AlCpCl2 adsorbed on Al/Cu-terminated η2-CuAl(001) (axes b < c < a) by r2SCAN+rVV10//rev-vdW-DF2 (remark: the same calculation in rev-vdW-DF2 missed its lab check on binding energies) → harmonic free energy of adsorption at 10 Pa (200 °C) -0.94 eV, harmonic free energy of adsorption at 10 Pa (300 °C) -0.67 eV, harmonic free energy of adsorption at 10 Pa (400 °C) -0.41 eV
Al(N(CH3)2)Cl2 adsorbed on Al-terminated NiAl(100) by r2SCAN+rVV10//rev-vdW-DF2 (remark: the same calculation in rev-vdW-DF2 missed its lab check on binding energies) → harmonic free energy of adsorption at 10 Pa (200 °C) -1.86 eV, harmonic free energy of adsorption at 10 Pa (300 °C) -1.57 eV, harmonic free energy of adsorption at 10 Pa (400 °C) -1.29 eV
SiF3CH3 adsorbed on Si/Ti-terminated C54-TiSi2(131) (axes a < b < c) by optB88-vdW//rev-vdW-DF2 (remark: the same calculation in rev-vdW-DF2 missed its lab check on binding energies) → harmonic free energy of adsorption at 10 Pa (200 °C) 0.32 eV, harmonic free energy of adsorption at 10 Pa (300 °C) 0.55 eV, harmonic free energy of adsorption at 10 Pa (400 °C) 0.79 eV
SiH2F2 adsorbed on Si-terminated HfSi(210) (axes b < c < a) by rev-vdW-DF2 (remark: this method missed its lab check on binding energies; some starts fell apart, so it may be short-lived) → harmonic free energy of adsorption at 10 Pa (200 °C) -0.09 eV, harmonic free energy of adsorption at 10 Pa (300 °C) 0.17 eV, harmonic free energy of adsorption at 10 Pa (400 °C) 0.43 eV
Rh(100) with adsorbed CHCCHCCO by RPBE//rev-vdW-DF2 (remark: the same calculation in rev-vdW-DF2 missed its lab check on binding energies) → harmonic free energy of adsorption at 10 Pa (200 °C) -2.72 eV, harmonic free energy of adsorption at 10 Pa (300 °C) -2.39 eV, harmonic free energy of adsorption at 10 Pa (400 °C) -2.07 eV
CH2CCH2(ads) on HfN(100) with Hf/N termination by optB88-vdW//rev-vdW-DF2 (remark: the same calculation in rev-vdW-DF2 missed its lab check on binding energies) → harmonic free energy of adsorption at 10 Pa (200 °C) -0.88 eV, harmonic free energy of adsorption at 10 Pa (300 °C) -0.61 eV, harmonic free energy of adsorption at 10 Pa (400 °C) -0.35 eV
Pt(111) with adsorbed Al(CH3)F2 by rev-vdW-DF2 (remark: this method missed its lab check on binding energies; a bond is so stretched that an adsorbate may be little more than its pieces) → harmonic free energy of adsorption at 10 Pa (200 °C) -0.45 eV, harmonic free energy of adsorption at 10 Pa (300 °C) -0.19 eV, harmonic free energy of adsorption at 10 Pa (400 °C) 0.06 eV
AlH(N(CH3)2)2 adsorbed on Al/Cu-terminated θ-CuAl2(101) by optB88-vdW//rev-vdW-DF2 (remark: the same calculation in rev-vdW-DF2 missed its lab check on binding energies) → harmonic free energy of adsorption at 10 Pa (200 °C) -0.86 eV, harmonic free energy of adsorption at 10 Pa (300 °C) -0.54 eV, harmonic free energy of adsorption at 10 Pa (400 °C) -0.24 eV